First-principles data

1. Ba4Cu2Sc2O9 in Fmmm: r²SCAN+U free path beyond which half of the heat is carried at 300 K by the Boltzmann equation in r2SCAN+U 16.8 nm, share of the heat-carrying phonons' scattering that is by four-phonon collisions at 300 K by the Boltzmann equation in r2SCAN+U 9.8 %, share of the lattice thermal conductivity in r2SCAN+U at 300 K that is left in grains of 50 nm 71.8 %
2. Zn2TiGe in #123: r²SCAN bulk modulus 118 GPa
3. HoBiO3 in R3c: HSE (remark: 4f levels left out) calculated least direct gap 4.51 eV, calculated band gap with spin-orbit coupling 3.90 eV
4. Ga5CuS8 in #111: HSE calculated band gap 2.22 eV; vs expt.: Ga5CuS8 (amorphous): band gap = 2.0 eV (film, spray pyrolysis)
5. InZn2Zr2 in #65: r²SCAN net magnetic moment 0.00 μB/atom
6. ordered BeSe0.5S0.5 in #115: PBEsol, with HSE06's band energies acoustic phonons' share of the holes' resistance, to the nearest 5% 15 %, momentum relaxation time of holes 91 fs, hole mobility along c, where the crystal is tetragonal, trigonal or hexagonal 230 cm²/(V s), hole mobility from full matrix elements, along the best axis 270 cm²/(V s), size of the Seebeck coefficient with 10¹⁸ holes per cm³, by that model 390 μV/K, holes' density-of-states mass on HSE06's bands 0.56 mₑ
7. ordered Hg0.75Cd0.25Te in #215, temperature: 300: Boltzmann equation in the hybrid HSE06 mean width of the phonons, as a share of their frequency, at 300 K by the Boltzmann equation in HSE06 6.09 %
8. InZn2SbN4 in #31: Boltzmann equation in the hybrid HSE06 share of the lattice thermal conductivity that is tunnelling between modes at 300 K by the Boltzmann equation in HSE06 0.46 %, ratio of the best direction's lattice thermal conductivity to the worst's at 300 K by the Boltzmann equation in HSE06 1.22, lattice thermal conductivity in its worst direction at 300 K by the Boltzmann equation in HSE06 35.92 W/(m K), mean width of the phonons, as a share of their frequency, in HSE06 at 300 K 0.5 %, mean lattice thermal conductivity at 300 K by the Boltzmann equation in HSE06 40.81 W/(m K)
9. rock-salt indium nitride in #225: HSE06 with spin-orbit coupling where it matters, over all directions mean electron effective mass 0.11 m_e; vs expt.: InN (wurtzite, P63mc): electron mass = 0.07 m_e (band-edge, recommended value)
10. ordered Mg0.5Zn0.5O in #33, wavelength: 193: HSE refractive index at 193 nm on HSE06's bands 1.86, birefringence at 193 nm on HSE06's bands 0.022
11. InAsS4 in #10: r²SCAN+rVV10 bulk modulus 38 GPa
12. Co7Mn2Tb3 in #166: r²SCAN (remark: 4f moments left out) largest atomic moment 3.38 μB, magnetisation 0.99 T, size of the spin polarisation at Fermi level 56 %, lead of parallel spins over the best other order 59 meV per magnetic atom
13. VSc3O6 in #148: r²SCAN+U calculated least direct gap 1.45 eV
14. CdCu2SiS4 (105) in #121: r²SCAN surface energy 0.52 J/m2
15. Ta6Si5 in #72: r²SCAN plasma energy in r2SCAN 2.70 eV, resistivity at 300 K of a square wire 8 nm wide in r2SCAN 83.1 μΩ cm, phonon-limited resistivity at 77 K by Ziman's formula in r2SCAN 16.59 μΩ cm, Drude lifetime of the electrons at 300 K in r2SCAN 6.9 fs, rise of the phonon-limited resistivity with temperature at 300 K in r2SCAN 0.363 % per K, ratio of the highest to the lowest resistivity by direction 2.25
16. Bi3In5 in #140: r²SCAN+rVV10 width of the hyperbolic range of photon energy 0.00 eV, chroma C* 1, lightness L* 93, redness a* 0.00, yellowness b* 1, least plasma energy over polarisations 3.79 eV
17. FeTaGe in #62, without spin polarization: r²SCAN density 12.30 g/cm³, cohesive energy 5.67 eV/atom, states at Fermi level 0.726 per eV per atom
18. HfMo2 in Fd-3m: r²SCAN spin polarisation of the current, negative for the minority spin 0.00 %, lowest plasma frequency of any direction 5.13 eV, highest plasma frequency of any direction 5.13 eV, resistivity times mean free path 12.1 10⁻¹⁶ Ω m², resistivity times mean free path, along the best axis 12.1 10⁻¹⁶ Ω m², resistivity times mean free path, along the worst axis 12.1 10⁻¹⁶ Ω m²
19. face-centered cubic aluminum: r²SCAN shear modulus 43 GPa, Young's modulus 113 GPa; vs expt.: shear modulus = 25 GPa (fcc, 298 K), Young's modulus = 71 GPa (350 K)
20. CaAs2O6 in #162: Boltzmann equation in r²SCAN+rVV10 share of the lattice thermal conductivity that is tunnelling between modes at 300 K by the Boltzmann equation in r2SCAN 1.73 %, ratio of the best direction's lattice thermal conductivity to the worst's at 300 K by the Boltzmann equation in r2SCAN 2.62, lattice thermal conductivity in its worst direction at 300 K by the Boltzmann equation in r2SCAN 8.82 W/(m K), mean width of the phonons, as a share of their frequency, in r2SCAN with dispersion forces at 300 K 0.8 %, mean lattice thermal conductivity in r2SCAN with dispersion forces at 300 K 18.37 W/(m K)
21. sulfur (S) in #148: GW (G0W0@r²SCAN) calculated band gap 3.49 eV; vs expt.: S (orthorhombic, Fddd): band gap = 2.6 eV
22. zinc-blende GeSi in F-43m: r²SCAN's bands fitted to HSE06's (with spin-orbit coupling) band gap of the bands used, in HSE06 with spin-orbit coupling, negative for an overlap 1.04 eV
23. cubic Laves phase LuAl2 in Fd-3m: r²SCAN formation energy -0.54 eV/atom
24. GaInCu2Se4 in #121: r²SCAN density 5.64 g/cm³, energy above competing phases 4 meV/atom, cohesive energy 3.46 eV/atom